crystal & space group & case & functional & result & expt. \\
\hline
ammonium bromide phase IV & - & - & rev-vdW-DF2 & ρ 2.53 g/cm3; energy relative to the most stable decomposition products -87 meV atom⁻¹ & NH4Br (solid, Pm-3m): density 2429 kg/m³ (293 K) \\
LiTiRhSi & F-43m & temperature: 300 & r2SCAN & largest principal value of the r2SCAN BTE lattice thermal conductivity tensor at room temperature 20.97 W/m·K; directionally averaged lattice thermal conductivity κ$_l$ at room temperature for a monoisotopic composition (Peierls–Boltzmann equation, r2SCAN) 21.38 W/m·K; four-phonon contribution to the total scattering rate of heat-carrying phonons at room temperature (BTE, r2SCAN) 3.0 %; phonon mean-free-path at a normalised accumulated thermal conductivity of 0.5 at room temperature (Peierls–Boltzmann equation, r²SCAN) 50.0 nm; lattice thermal conductivity along the a axis at room temperature from the Boltzmann transport equation with r2SCAN 20.97 W/m·K; lattice thermal conductivity along the b axis at room temperature (BTE, r2SCAN) 20.97 W/m·K & - \\
Ir7Al & Fm-3m & - & r2SCAN & V/N 14.1 A^3/atom & - \\
DyCoGa$_5$ & P4/mmm & - & r2SCAN & electrical resistivity of a square nanowire 8 nm wide at room temperature (r2SCAN) 24.5 micro-ohm cm & - \\
CdZnS4 & P21/c & - & HSEsol, of the electrons alone, at long wavelengths & double refraction 0.088; n 2.613 & - \\
CaPdSi$_3$ & I4mm & - & PBEsol & bulk modulus K 101 GPa & - \\
TiVAl4B12 & P6mm & - & isotropic Eliashberg theory in r2SCAN & r2SCAN-based critical temperature within the isotropic Migdal–Eliashberg formalism 6.3 K & - \\
PdBe$_2$ & Fd-3m & spin-orbit: if heavy & r2SCAN with the coupling to phonons & Sommerfeld coefficient γ (r2SCAN, SOC-corrected where applicable) 5.24 mJ/(mol K²) & - \\
PbTi3O7 & P21/m & - & DD-r2SCANH with spin-orbit coupling & computed E$_{gap}$ 3.77 eV & - \\
LaBi$_2$Te$_4$I & P6$_3$mc & - & HSE06 with spin-orbit coupling & conduction-band-edge spin splitting calculated with HSE06 265 meV; valley splitting at the valence band maximum (HSE06) 0.000 meV; difference between the minimum direct gap and the fundamental gap (HSE06+SOC) 0.00 eV & - \\
Mg2ZrN2 & P-3m1 & - & isotropic Eliashberg theory in r2SCAN & superconducting critical temperature T$_c$ (isotropic Migdal–Eliashberg, r2SCAN, with any spin–orbit coupling correction) 0.1 K & - \\
K2HfTe2Cl & P-3m1 & - & PBEsol & bulk modulus K 32 GPa & - \\